Calculated properties

[DFT-HSE06] an adatom of O on free-standing monolayer 1T-HfSe2 (remark: the same atoms are lower as another defect; such sites, shapes and spins missed their lab check): height of the O atom above the sheet's outer atomic plane (charge -2) = 1.30 Å, Bader charge of the O atom (charge -2) = -1.06 e
[r2SCAN on HSE06 geometries] zinc-blende GaAs (space group F-43m), interstitial N, charge 0, spin 1/2, about C2v symmetry, nucleus: As with 4 Ga at 2.47 to 2.56 Å, 3.88 Å from the atom with the most spin, mean of 2 alike: quadrupole coupling eQVzz/h of ⁷⁵As = 8.98 MHz, net spin on the atom (in its Voronoi cell) = 0.008 electrons
[ωB97M-V/SMD//B3LYP-D4] reaction of OH⁻ with Si(OSiH3)2(GeH3)-GeH3 in water, breaking the Si–Ge bond (cluster model of native-oxide-covered SiGe), extra explicit waters: 3, etchant: 1 M, mechanism: associative (remark: this method missed its lab check; ωB97M-V's barriers for Ge and SiGe are far above those from measured etch rates): gas-phase electronic part of the Gibbs energy barrier at 25 °C = -88.4 kJ/mol, continuum solvation part of the Gibbs energy barrier at 25 °C = 59.1 kJ/mol, zero-point part of the Gibbs energy barrier at 25 °C = 4.2 kJ/mol, thermal enthalpy part of the Gibbs energy barrier at 25 °C = -3.5 kJ/mol, entropic (-TΔS) part of the Gibbs energy barrier at 25 °C = 64.9 kJ/mol
[HSE06 on r2SCAN geometries] a-InGaZnO (In:Ga:Zn = 1:1:4), Zn atom (bonded to 4 O; 3.99 Å from the defect) at interstitial H (charge -1; as H on metal; nearest metals Zn at 1.6 Å, Zn at 1.9 Å, Zn at 2.6 Å, Zn at 2.8 Å and Zn at 2.9 Å) (remark: such values missed their lab check; a learned potential made the glass; usually not the lowest form at this charge; includes a lasting rearrangement of the glass): quadrupole coupling C_Q of ⁶⁷Zn = -20.4 MHz
[DFT-PBEsol] wurtzite GaN doped with 33.3% Sc on the cation sites, zero external stress, random alloy modelled by one Ga32Sc16N48 SQS, no domain walls (remark: not checked against measurements): piezoelectric constant e33 = 1.71 C/m², piezoelectric constant e31 = -0.54 C/m², piezoelectric constant e15 = -0.25 C/m², piezoelectric constant e31,f of a clamped film = -1.47 C/m²
[transition-state theory on HSE06-D3(BJ)//r2SCAN+rVV10] a-InGaZnO4 (6.9 OH/nm²), HfCl4 adsorbed on a full inhibitor layer of butanethiol (bound by BuSH + OH* → C4H9S* + H2O; 5.2 per nm²), less one molecule per cell,, simulation cell cross-section 1.16 nm² (remark: not checked against measurements; one patch of a glass that a learned potential made; the slab has a lower form; with estimated vibrations): Arrhenius activation energy of molecular desorption (250 °C) = 1.05 eV, log10 of the rate constant of molecular desorption in s⁻¹ (150 °C) = 6.5, log10 of the rate constant of molecular desorption in s⁻¹ (250 °C) = 8.9, log10 of the rate constant of molecular desorption in s⁻¹ (350 °C) = 10.5
[DFT-r2SCAN] Si3Ge (P-4m2) with a substitutional C concentration of 2.5×10²⁰/cm³ (0.694% of Si lattice sites), ordered alloy, periodic array of neutral dopants, site beside 4 Si, at the undoped r2SCAN lattice, site symmetry -42m, no spin-orbit coupling (remark: not checked against measurements; another form is close in energy, and other methods may prefer it): number of free carriers per dopant in the host's bands = 0.00
[scalar-relativistic MP2] pair of neutral Zr and Pd atoms in vacuum, ΔE = E_pair − ΣE_atom, lowest electronic state identified (remark: not checked against measurements): interaction energy (0.4 Å apart) = 5229.4 eV, interaction energy (0.45 Å apart) = 3676.5 eV, interaction energy (0.5 Å apart) = 2667.4 eV, interaction energy (0.6 Å apart) = 1517.5 eV, interaction energy (0.7 Å apart) = 905.6 eV, interaction energy (0.8 Å apart) = 536.4 eV
[RPBE at r2SCAN's lattice] monoclinic HfO2, sulfur–carbon defect pair (S_O–C_O), defect charge +4, O site with CN = 3, C1 point symmetry: mean distance from C to 2 O neighbours (for the defect's C) = 1.329 Å
[transition-state theory on r2SCAN+rVV10] clean TiN(100), reaction SiMe2(nBu)(NMe2) → SiMe2(nBu)* + NMe2* (SiMe2(nBu)(NMe2) = butyl(dimethylamino)dimethylsilane), 1.16 nm² supercell, gas pressure 10 Pa (remark: this method missed its lab check on sticking probabilities; crowded by its periodic images; the product can fall back, so it assumes a further step that takes 1 s; with estimated vibrations): log10 of the net rate per site in s⁻¹, ignoring competing reactions (150 °C) = -10.6, log10 of the net rate per site in s⁻¹, ignoring competing reactions (250 °C) = -11.0, log10 of the net rate per site in s⁻¹, ignoring competing reactions (350 °C) = -12.1, log10 of the net rate per site in s⁻¹, ignoring competing reactions (450 °C) = -12.8
[DFT-r2SCAN] Co_i in amorphous TiO2, charge: +2, configurational average over supercells (remark: a learned potential made the glass): Bader charge of Co (at the start of migration) = 1.42 e, net spin moment (at the start of migration) = 3 μB, distance from Co to its nearest atom (at the start of migration) = 1.98 Å, strain energy of the glass (at the start of migration) = 1.54 eV
[r2SCAN ΔSCF on r2SCAN+rVV10 geometries] (0001) face of wurtzite-structure ZnO after hydroxylation, carrying 5.6 OH bridges per nm², Zr atom (in C6H18N3Zr; bonded to 3 N, and to 2 O of the surface) of the adsorbed product of the step O-H* + Zr(NMe2)4 → O-Zr(NMe2)3* + HNMe2, 0.92 nm⁻² coverage (remark: not checked against measurements; the slab has an unscreened polarization field; the product may have lower forms; less sure for a transition metal in a compound): core-level Zr 3d5/2 binding-energy shift (relative to Zr bonded to 4 N in gaseous Zr(NMe2)4) = -1.48 eV, initial-state part of the Zr 3d5/2 shift (relative to Zr bonded to 4 N in gaseous Zr(NMe2)4) = -0.73 eV, final-state (screening) part of the Zr 3d5/2 shift (relative to Zr bonded to 4 N in gaseous Zr(NMe2)4) = -0.75 eV
[rev-vdW-DF2//PBE0-D3(BJ)] gas-phase reaction Al(N(CH3)2)2(Me-amd) → AlH(N(CH3)2)(Me-amd) + CH3NCH2, Me-amd: N,N'-dimethylacetamidinate (remark: the same calculation in ωB97M-V missed its lab check on main-group barriers): activation enthalpy at 298 K (one step) = 186.2 kJ/mol
[ωB97M-V/SMD//B3LYP-D4] the second intermediate in the aqueous cleavage of the Ge-O bond of Ge(OH)F2-OGe(OH)3 (a cluster model of GeO2) by HCl, 3 further explicit waters, etchant at 1 mol/L, its parts already together, associative path; at this point: adduct: Ge-O Wiberg bond order (bond to the leaving group) = 0.64, intrinsic atomic orbital charge on the central Ge = 1.65 e, intrinsic atomic orbital charge on the leaving O = -0.95 e, Ge-Cl Wiberg bond order (new bond) = 0.71
[r2SCAN-D4//ωB97X-D3(BJ)] dissociative electron attachment to gas-phase Si2Cl6 yielding SiCl3⁻ + SiCl3 (remark: not checked against measurements): thermochemical threshold energy at 0 K = 0.31 eV
[ωB97X-D3(BJ)] gaseous HfCl(OMe)3⁺, doublet, cation of: chlorotrimethoxohafnium: zero-point energy = 3.362 eV
[r2SCAN+rVV10] F adsorbed on clean W(110), coverage 28.3 nm⁻², reaction HF(g) → F(surface) + 1/2 H2(g), 0.85 nm^2 surface supercell (remark: this method missed its lab check; a rebuilt layer, which a real surface needn't reach): mean reaction energy (from zero up to this coverage) = -0.94 eV
[DD-r2SCAN] diamond-cubic Ge (space group Fd-3m), Ag on Ge's site, net spin 1 μB at charge -2 and 0 μB at charge -3 (remark: one charge would lose its carrier to a band; such values missed their lab check): emission width at 0 K (hole capture at charge -3) = 0.06 eV
[DFT-PBEsol] wurtzite-type Al0.67Sc0.33N with zinc substituted on 8.33% and hafnium on 8.33% of the cation sites, zero external stress, random alloy modelled by one Al24Sc16Hf4Zn4N48 SQS, no domain walls (remark: not checked against measurements): elastic constant C11 = 273 GPa, elastic constant C12 = 155 GPa, elastic constant C13 = 136 GPa, elastic constant C33 = 130 GPa, elastic constant C44 = 96 GPa
[optB88-vdW//rev-vdW-DF2] Ru(CH3NC(CH3)NCH2) on the Ru(10-11) surface (remark: the same calculation in rev-vdW-DF2 missed its lab check): formation energy (against Ru(s), CH4(g), NH3(g) and H2(g)) = 3.38 eV
[HSE06 on r2SCAN geometries] amorphous InGaO_x (In/Ga = 2/1), In atom (bonded to 6 O; 2.99 Å from the defect) at interstitial H (charge -1; as a hydroxyl; nearest metals Ga at 2.3 Å, In at 2.6 Å, Ga at 2.7 Å, In at 3.0 Å and Ga at 3.5 Å) (remark: such values missed their lab check, which had only other elements; a learned potential made the glass; it may ionize in a larger cell; metals trap two of the electrons, and in HSE06 such forms are almost never as stable as charge +1; includes a lasting rearrangement of the glass): quadrupole coupling C_Q of ¹¹⁵In = 236 MHz
[optB88-vdW//rev-vdW-DF2] H atom transfer from adsorbed AlH3I to the Al-terminated Al3Ti(110) surface, leaving AlH2I* (remark: the same calculation in rev-vdW-DF2 missed its lab check): activation barrier from the adsorbed reactant = 0.12 eV
[DFT-PBEsol] polar orthorhombic (Pca21) HfO2 with Ce on 6.25% of the cation sites, (001)-oriented film, ε = -2% (biaxial), one Hf30Ce2O64 special quasirandom structure, monodomain, x1 along the long cell axis, x3 along P referenced to fluorite (remark: not checked against measurements): elastic constant C44 = 91 GPa, elastic constant C55 = 97 GPa, elastic constant C66 = 143 GPa
[LC-ωPBE-D3(BJ)/SMD//B3LYP-D4] reaction HF + Si(OH)3(OB(OH)2) → BF(OH)2 + Si(OH)4 in aqueous solution, undissociated solutes at 1 mol L⁻¹ in pure water, no explicit solvent molecules (remark: ωB97M-V favors borates' fluorination far too much, to judge by measurements; the continuum hydrates HF too weakly): Gibbs energy of reaction at 25 °C = -23.5 kJ/mol
[optB88-vdW//rev-vdW-DF2] reaction RhH* + H* → Rh* + H2* on Rh(111) (remark: this method puts whole depositions too far uphill): reaction energy (each species adsorbed separately) = 0.59 eV
[DFT-r2SCAN] alpha-Al2O3 (space group R-3c), Y on Al's site, charge 0 (remark: such values missed their lab check): initial-state O 1s binding-energy shift from the perfect crystal (mean over 3 atoms 2.1 Å from the defect's centre) = -0.28 eV, initial-state O 1s binding-energy shift from the perfect crystal (mean over 3 atoms 2.3 Å from the defect's centre) = -0.27 eV, initial-state O 1s binding-energy shift from the perfect crystal (mean over 2 atoms 3.1 Å from the defect's centre, the lower in value of 2 sorts there) = 0.10 eV, initial-state O 1s binding-energy shift from the perfect crystal (mean over 3 atoms 3.1 Å from the defect's centre, the higher in value of 2 sorts there) = 0.20 eV, initial-state O 1s binding-energy shift from the perfect crystal (mean over 2 atoms 4.2 Å from the defect's centre) = -0.21 eV
[transition-state theory on rev-vdW-DF2//r2SCAN+rVV10] native oxide of tungsten, modeled as amorphous WO3 with 4.1 OH per nm², reaction MoCl5 → MoCl4* + Cl* at a full inhibitor layer of butylphosphonic acid (bound by BuPO3H2 + OH* → PC4H10O3* + H2O; 1.4 per nm²), 1.46 nm² supercell, gas pressure 10 Pa (remark: not checked against measurements; from a constrained structure, not a true saddle; in the adsorbed product the ligand only bridges to the surface; one patch of a glass that a learned potential made; the product can fall back, so it assumes a further step that takes 1 s; with estimated vibrations): log10 of the net rate per site in s⁻¹, ignoring competing reactions (250 °C) = -10.0, log10 of the net rate per site in s⁻¹, ignoring competing reactions (400 °C) = -10.8, log10 of the net rate per site in s⁻¹, ignoring competing reactions (550 °C) = -11.3
[rev-vdW-DF2] B2/Ir(211) (remark: this method missed its lab check): formation energy (against BH3(g) and H2(g)) = -3.24 eV
[harmonic transition-state theory on optB88-vdW//rev-vdW-DF2] elementary step Al(CH3)2Cl2* → Al(CH3)Cl2* + CH3* on Al3Sc(111) with mixed Al/Sc termination (remark: the same calculation in rev-vdW-DF2 missed its lab check on barriers; a lower path, on which other bonds change too, may exist; only an estimate, as no saddle converged): log10 of the forward rate constant in s⁻¹ (200 °C) = 1.2, log10 of the forward rate constant in s⁻¹ (300 °C) = 2.9, log10 of the forward rate constant in s⁻¹ (400 °C) = 4.2, log10 of the backward rate constant in s⁻¹ (300 °C, per site at unit coverages) = 1.9
[scalar-relativistic r2SCAN] an isolated pair of neutral Ge and Br atoms, lowest electronic state found: energy of the next electron configuration found above the lowest (0.25 Å apart) = 0.51 eV, energy of the next electron configuration found above the lowest (0.4 Å apart) = 0.71 eV, energy of the next electron configuration found above the lowest (0.5 Å apart) = 0.70 eV, energy of the next electron configuration found above the lowest (0.6 Å apart) = 0.60 eV, energy of the next electron configuration found above the lowest (0.7 Å apart) = 0.54 eV
[r2SCAN+rVV10] amorphous-phase Si3N4, one H2 molecule, at rest in the deepest energy well of a single cell, centered 2.68 Å from the closest atom of the undisturbed matrix, with a closest contact of 2.50 Å between H and N (remark: a learned potential made the glass; for the intact gas, which may also react with the glass): Bader charge of the molecule = -0.02 e, bond length in the molecule = 0.747 Å, largest displacement of an atom of the glass = 0.06 Å, strain energy of the glass = 0.01 eV
[transition-state theory with Eckart tunneling on PBE0-D3(BJ)//ωB97X-D3(BJ)] RhCl(PF3)2 + CH3CH2I → Rh(C2H5)ClI(PF3)2 (gas phase, oxidative addition) (remark: the same calculation in ωB97M-V missed its lab check on rates; may be far slower at low pressure; backside and radical paths weren't searched): log10 of the rate constant in cm³ molecule⁻¹ s⁻¹ (100 °C, high-pressure limit) = -15.4, log10 of the rate constant in cm³ molecule⁻¹ s⁻¹ (200 °C, high-pressure limit) = -15.4, log10 of the rate constant in cm³ molecule⁻¹ s⁻¹ (300 °C, high-pressure limit) = -15.4, log10 of the rate constant in cm³ molecule⁻¹ s⁻¹ (400 °C, high-pressure limit) = -15.4